Calculated properties

amorphous InGaZnO4, In atom (bonded to 5 O; to 6 O without the defect; 2.58 Å from the defect) at an O vacancy (charge +2; the missing O was bonded to 3 In and 1 Zn; nearest metals In at 2.2 Å, Zn at 2.3 Å, In at 2.4 Å, In at 2.6 Å and Ga at 3.1 Å) | HSE06 on r2SCAN geometries (remark: such values missed their lab check, which had only other elements; a learned potential made the glass) | quadrupole coupling constant C_Q of ¹¹⁵In: 172 MHz
amorphous Ga-Zn-O with Ga:Zn = 2:1, O atom (bonded to 3 Ga; 3.24 Å from the defect) at an O vacancy (charge 0; the missing O was bonded to 2 Ga and 1 Zn; nearest metals Ga at 1.5 Å, Ga at 1.7 Å, Zn at 2.2 Å, Ga at 3.2 Å and Ga at 3.3 Å) | r2SCAN meta-GGA (remark: such values missed their lab check; a learned potential made the glass) | nuclear quadrupole coupling constant C_Q of ¹⁷O: 5.54 MHz | EFG asymmetry parameter η: 0.62
EtOH adsorbed on bare Ru(0001), coverage 0.99 per nm², intact | r2SCAN+rVV10 (remark: this method missed its lab check) | adsorption energy (negative if bound): -1.01 eV
cyclo[CCH<sub>2</sub>CH<sub>2</sub>CHCHCH<sub>2</sub>CH<sub>2</sub>CH] on Si-terminated IrSi(011) (axes b < a < c) | rev-vdW-DF2 | net adsorbate charge (Bader partitioning of the electron density): -1.18 e | change in work function due to adsorption of one adsorbate per 1.57 nm²: -0.71 eV | top harmonic vibrational frequency of the adsorbed species: 2990 cm^-1
[Ga(H<sub>2</sub>PO<sub>4</sub>)(H<sub>2</sub>O)<sub>5</sub>]²⁺(aq) ⇌ [Ga(H<sub>2</sub>PO<sub>4</sub>)(OH)(H<sub>2</sub>O)<sub>4</sub>]⁺(aq) + H⁺(aq), ligand, in any protonation state: phosphate | DLPNO-CCSD(T)/CBS//B3LYP-D4 plus ωB97M-V/SMD solvation with no outer waters and a literature proton hydration energy (remark: the same calculation in ωB97M-V/SMD missed its lab check; the method's mean absolute error on like measurements is 4.4 log units) | pK_a at 25 °C: -1.0
a Ge dangling bond (backed by two Ge and one O) near the interface of Al2O3 on Ge(001), 0.2 Å into the Ge from interface 2, the lower (001) face of Ge against Al2O3 | TASK (remark: one site in one model; the same calculation in HSE06 failed its lab check on Si and SiC) | U_eff = E(q+1) + E(q−1) − 2E(q) at q = 0: -0.01 eV
gaseous LaCp2, name: bis(cyclopentadienyl)lanthanum | binary-encounter-Bethe (BEB) theory on Hartree-Fock orbitals with an ωB97M-V threshold (remark: not checked against measurements; Hartree-Fock's electronic state may differ from DFT's) | total electron-impact ionization cross section at 50 eV: 27.1 Å² | total electron-impact ionization cross section at 70 eV: 27.9 Å² | total electron-impact ionization cross section at 100 eV: 26.6 Å² | total electron-impact ionization cross section at 200 eV: 20.6 Å² | total electron-impact ionization cross section at 500 eV: 11.9 Å² | total electron-impact ionization cross section at 1000 eV: 7.15 Å²
Ir in Fm-3m, #225, Mg_Ir at the 1/2⟨110⟩ edge dislocation, slip vector 1/2⟨110⟩ on (111), line sense along ⟨112⟩, one defect per 9.4 Å of dislocation length | DFT (PBEsol) | nearest-neighbor distance of Mg at the dislocation core: 2.61 Å | Loewdin partial charge of the magnesium atom at the dislocation core: 1.15 e | lowest-energy site to core center distance: 2.2 Å | Voronoi excess volume of its most favourable core site before segregation: 6.9 %
MgO:Be (rock salt, 4 Be_Mg in 16 f.u.), one SQS realization, zero-stress geometry, s.g. P1 | HSE06 on r2SCAN+rVV10 geometries (remark: not checked against measurements) | theoretical E<sub>gap</sub>: 6.49 eV
hydrogen interstitial (H_i) in a-In-Ga-Zn-O with In:Ga:Zn = 2:1:2, E<sub>F</sub> at the CBM, referenced to ½H<sub>2</sub> | HISS (remark: a learned potential made the glass; not checked against measurements) | formation energy standard deviation among defect sites, charge +1: 0.27 eV | std. dev. of ΔE<sub>f</sub> among defect sites (charge state -1, only hydride sites kept at -1): 0.35 eV
gaseous Mg(NCO)2⁻, doublet, anion of: bis(isocyanato)magnesium | ωB97X-D3(BJ) | distance from the magnesium centre to a ligand nitrogen atom: 1.979 Å | angle subtended at Mg by two N atoms: 115 °
aqueous [RuF(OH)(H2O)4]²⁺, octahedral, triplet | ωB97M-V/SMD//B3LYP-D4 with no outer waters | intrinsic atomic orbital partial charge on ruthenium: 1.76 e | IAO charge q(F) of the ligand atom: -0.58 e | mean net charge per inner-sphere water molecule in the intrinsic atomic orbital basis: 0.28 e | intrinsic atomic orbital (IAO) charge of the hydroxo ligand: -0.29 e | maximum hydrogen IAO charge: 0.463 e | unpaired spin population on the Ru atom: 1.56
gas-phase DEA reaction SnF<sub>2</sub>Cl<sub>2</sub> + e⁻ → SnFCl<sub>2</sub> + F⁻ | r2SCAN-D4//ωB97X-D3(BJ) (remark: not checked against measurements) | thermodynamic threshold energy at 0 K: 1.23 eV
gas-phase reaction CH2CHCCH → CH2CCCH + H | optB88-vdW//PBE0-D3(BJ) | ΔH<sub>rxn</sub> at 298 K: 390.5 kJ/mol
Mg and Si co-doped wurtzite AlN (16.7% and 16.7% of cation sites, respectively), (0001)-oriented film at 0% biaxial strain, single Al<sub>32</sub>Mg<sub>8</sub>Si<sub>8</sub>N<sub>48</sub> special quasirandom structure, monodomain | DFT-LDA (remark: not checked against measurements) | elastic modulus C11: 365 GPa | elastic modulus C12: 136 GPa | elastic modulus C13: 110 GPa | elastic modulus C33: 336 GPa | elastic modulus C44: 107 GPa
amorphous In-Ga-O with In:Ga = 2:1, O atom (bonded to 3 In; 2.98 Å from the defect) at interstitial H (charge -1; as H on metal; nearest metals Ga at 1.8 Å, In at 1.8 Å, In at 2.9 Å, Ga at 3.0 Å and Ga at 3.3 Å) | r2SCAN meta-GGA (remark: such values missed their lab check; a learned potential made the glass; usually not the lowest form at this charge; the sign means little, as η is near 1) | nuclear quadrupole coupling constant C_Q of ¹⁷O: -2.69 MHz | EFG asymmetry parameter η: 0.92
the gas-phase ion-pair formation e⁻ + GaCl3(PH3) → GaCl2(PH3)⁺ + Cl⁻ + e⁻ | PBE0-D3(BJ)//ωB97X-D3(BJ) (remark: not checked against measurements) | thermodynamic threshold energy at 0 K: 7.49 eV
vacancy-compensated Gd-doped Hf<sub>0.5</sub>Zr<sub>0.5</sub>O<sub>2</sub> (monoclinic, P21/c) with 6.25% Gd on cation sites and 1.56% vacancies on O sites, film constrained in plane to the (001) net of the polar phase, biaxially strained by +2%, own lowest-energy orientation, alloy modeled by one Hf<sub>15</sub>Zr<sub>15</sub>Gd<sub>2</sub>O<sub>63</sub> SQS | r2SCAN+rVV10 (remark: not checked against measurements) | ε<sub>r</sub>^S (static, mean): 18.2 | clamped out-of-plane static permittivity, with the long and twofold axes both in the film plane: 20.4 | mean electronic dielectric constant: 4.64 | smallest principal static relative permittivity, strain-clamped: 15.7 | middle eigenvalue of the static dielectric tensor at fixed strain: 18.5 | maximum principal value of the clamped static dielectric tensor (constant strain): 20.5
C-type Y<sub>2</sub>O<sub>3</sub>, vacancy on the O sublattice complexed with a vacancy on the Y sublattice, charge -1, on the Y site with 6 O at 2.25 to 2.33 Å, atom: Y with 6 O at 2.14 to 2.40 Å, 3.4 Å from the defect | PBEsol ΔSCF on r2SCAN geometries (remark: such values missed their lab check, which had only other elements) | ΔE<sub>B</sub>(Y 3d) relative to the same site in the perfect lattice: -0.71 eV | Y 3d binding energy minus its site-averaged value in the defect-free lattice: -0.63 eV
Si<sub>0.5</sub>Ge<sub>0.5</sub>(100)-(2×1) with one F per dimer atom, etch step F2(g) → F (on its neighbour Si and a further Si) + F (on its neighbour Si), with the surface's Si-Si parted (the first reaction of F2 near the Ge-Si dimer bond of (*Si)2(*SiF)GeF), site with one Ge atom initially bonded to one F (1.74 Å) and three Si (2.40, 2.41, 2.46 Å), 1.22 nm² surface cell | HSE06-D3(BJ)//r2SCAN+rVV10 (remark: not checked against measurements; one random arrangement of the alloy) | E<sub>ads</sub> before reaction (negative = bound): -0.02 eV | reaction energy ΔE<sub>r</sub> from the isolated reactants to the product: -6.02 eV
fifth transition state in the aqueous cleavage of the Si-N bond of SiF3-N(SiH3)2 (a cluster model of silicon nitride) by H2PO4⁻, 3 further explicit waters, etchant at 1 mol/L, associative path; at this point: H transfer | B3LYP-D4/C-PCM (remark: the vibrations don't confirm a saddle) | r(Si–N_leaving): 1.984 Å
aqueous cleavage of the Si-C bond of Si(OH)3-CH2Cl (a cluster model of a low-k film, as made or after a plasma) by HF2⁻, 3 added explicit waters, c(etchant) = 1 mol/L, along the associative path | LC-ωPBE-D3(BJ)/SMD//B3LYP-D4 (remark: this method missed its lab check; the change with temperature is unreliable) | decadic logarithm of the Eyring–Polanyi rate per bond in s⁻¹ at 80 °C with etchant at 1 mol dm⁻³: -10.7
decomposition of adsorbed SiI<sub>3</sub>OC(CH<sub>3</sub>)(CHC(CH<sub>3</sub>)(O)) to adsorbed SiI<sub>2</sub>OC(CH<sub>3</sub>)(CHC(CH<sub>3</sub>)(O)) and an adsorbed iodine atom on the silicon-terminated (011) surface of PtSi (indexed with b < a < c) | harmonic transition-state theory on rev-vdW-DF2 (remark: this method missed its lab check on barriers; a lower, chelated state may have been missed; the barrier may be too low, as DFT didn't follow the whole path) | lg(k<sub>fwd</sub>/s⁻¹) at 200 °C: 12.3 | lg(k<sub>fwd</sub>/s⁻¹) at 300 °C: 12.5 | lg(k<sub>fwd</sub>/s⁻¹) at 400 °C: 12.5
threefold-coordinated Ga atom with one dangling bond and three N neighbours, near the interface between Al<sub>2</sub>O<sub>3</sub> and Al<sub>0.25</sub>Ga<sub>0.75</sub>N(0001), 0.9 Å into the Al0.25Ga0.75N from interface 1, the Ga face, (0001), of Al0.25Ga0.75N against Al2O3, total charge 0, reaction: Ga• + H2O → Ga-OH + H | HSE06 hybrid DFT (remark: one path at one site in one model; the released atom ends up bonded, not free; not checked against measurements) | activation energy of the reverse reaction: 0.42 eV
aqueous [In(C2H3O2)(H2O)5]²⁺, octahedral, singlet, ligand bound by 1 carboxyl O; ligand, in any protonation state: acetate | ωB97M-V/SMD//B3LYP-D4 with no outer waters | intrinsic atomic orbital partial charge on indium: 1.71 e | intrinsic atomic orbital charge on the acetate ligand: -0.57 e | mean net charge per inner-sphere water molecule in the intrinsic atomic orbital basis: 0.17 e | maximum hydrogen IAO charge: 0.448 e
substitutional Bi on the In site in freestanding InSe monolayer | dielectric-dependent range-separated hybrid r2SCAN | favoured charge state q for E<sub>F</sub> in the middle of the gap: 0.00 e | most positive stable charge state: 2 e | lowest thermodynamically stable charge state: -1 e
amorphous In-Zn-O with In:Zn = 1:2, Zn atom (bonded to 4 O at 1.91 to 2.05 Å), pristine, quenched model 2 | LAK on r2SCAN geometries (remark: such values missed their lab check; a learned potential made the glass) | ⁶⁷Zn quadrupolar coupling constant C_Q: 40.6 MHz
vitreous HfSiO<sub>4</sub>, one Ar atom, diffusion bottleneck of a single cell, in an Hf3Si2O5 ring, centered 2.04 Å from the closest atom of the guest-free glass, closest contact d(Ar–O) = 2.58 Å | r2SCAN on r2SCAN+rVV10 geometries (remark: not checked against measurements; a learned potential made the glass) | permeation barrier (highest point on the lowest-barrier path through the glass, relative to the free gas): 2.52 eV | diffusion barrier (highest point on the lowest-barrier path through the glass, relative to the lowest-energy site): 2.28 eV
freestanding (111)-oriented monoclinic HfO<sub>2</sub> (P21/c) thin film with a thickness of 5 cation layers, 3 H<sub>2</sub>O(ads) per side per cell, cell area 49 Å² | r2SCAN+rVV10 (remark: this method missed its lab check) | E<sub>surf</sub> (mean of both faces, relative to the crystal and free H2O at 0 K): 0.13 J/m^2 | ΔE per adsorbed H<sub>2</sub>O with respect to the clean film (negative when adsorption is favored): -1.621 eV
the reaction CH3CHCH2* → CH3CHCH* + H* on Mo(111) | harmonic transition-state theory on optB88-vdW//rev-vdW-DF2 (remark: the same calculation in rev-vdW-DF2 missed its lab check on barriers) | lg(k<sub>fwd</sub>/s⁻¹) at 200 °C: 7.0 | lg(k<sub>fwd</sub>/s⁻¹) at 300 °C: 8.1 | lg(k<sub>fwd</sub>/s⁻¹) at 400 °C: 8.9 | log10 k<sub>b</sub> (s⁻¹ per site, unit coverages) at 300 °C: 5.8 | log10 of the reaction probability per incident gas molecule at 300 °C: 0.0
gas-phase unimolecular decomposition of the HfFCl<sub>2</sub> cation to HfCl<sub>2</sub> + F⁺ | ωB97M-V//ωB97X-D3(BJ) (remark: not checked against measurements) | energy change on dissociation at 0 K: 16.22 eV
2H-MoS<sub>2</sub> in P6<sub>3</sub>/mmc, #194, substitutional Ce on the Mo site | HSE06 hybrid DFT (remark: less sure for a partly filled d or f shell; not checked against measurements) | (−/2−) level relative to the valence band maximum: 0.72 eV | (−/2−) level's depth below the conduction band minimum: 0.73 eV